- tetragonal YZrZn2 (space group P4/mmm): r2SCAN meta-GGA modulus of rigidity (G) 37.8 GPa, tensile modulus 98.5 GPa, ν 0.30, density 6.33 g/cc, incompressibility K 82.9 GPa, AU 1.9
- Rh2SbTe3 (space group Pm): r2SCAN meta-GGA modulus of rigidity (G) 49.5 GPa, tensile modulus 128 GPa, ν 0.30, density 8.31 g/cc, incompressibility K 105 GPa, AU 0.31
- monoclinic La2Co2Sn2C (space group C2/m): r2SCAN meta-GGA modulus of rigidity (G) 39.0 GPa, tensile modulus 102 GPa, ν 0.30, density 7.39 g/cc, incompressibility K 83.0 GPa, AU 0.44
- monoclinic CaIrZn11 (space group C2/m): r2SCAN meta-GGA modulus of rigidity (G) 41.6 GPa, tensile modulus 109 GPa, ν 0.31, density 7.89 g/cc, incompressibility K 94.5 GPa, AU 0.73
- Cs2NaInF6 (space group Fm-3m): r2SCAN meta-GGA modulus of rigidity (G) 21.9 GPa, tensile modulus 55.8 GPa, ν 0.27, density 4.90 g/cc, incompressibility K 40.6 GPa, AU 0.05; vs lab value: density 4.87 g/cm³ (K2NaCrF6 type, X-ray density)
- tetragonal Ba5Au2Sb (space group I4/mcm): r2SCAN meta-GGA modulus of rigidity (G) 8.9 GPa, tensile modulus 23.9 GPa, ν 0.34, density 6.43 g/cc, incompressibility K 24.4 GPa, AU 0.11
- hexagonal ThCoSn (space group P-62m): r2SCAN meta-GGA modulus of rigidity (G) 52.1 GPa, tensile modulus 136 GPa, ν 0.31, density 10.8 g/cc, incompressibility K 116 GPa, AU 0.24
- monoclinic WRh4Ir2Pt2 (space group C2/m): r2SCAN meta-GGA modulus of rigidity (G) 158 GPa, tensile modulus 403 GPa, ν 0.28, density 17.6 g/cc, incompressibility K 298 GPa, AU 0.20
- Sc2MgGa2 (space group P4/mbm): r2SCAN meta-GGA modulus of rigidity (G) 46.3 GPa, tensile modulus 115 GPa, ν 0.25, density 4.24 g/cc, incompressibility K 75.3 GPa, AU 2.9
- orthorhombic Ni3Pt (space group Pmmm): r2SCAN meta-GGA modulus of rigidity (G) 92.3 GPa, tensile modulus 243 GPa, ν 0.32, density 12.9 g/cc, incompressibility K 223 GPa, AU 0.60
- triclinic C4H6CdClN3O3S (space group P-1): r²SCAN+rVV10 modulus of rigidity (G) 14.2 GPa, tensile modulus 36.6 GPa, ν 0.29, density 2.69 g/cc, incompressibility K 26.8 GPa, AU 1.8
- tetragonal SrRhGa5 (space group P4/mmm): r2SCAN meta-GGA modulus of rigidity (G) 46.5 GPa, tensile modulus 114 GPa, ν 0.23, density 6.57 g/cc, incompressibility K 69.2 GPa, AU 0.14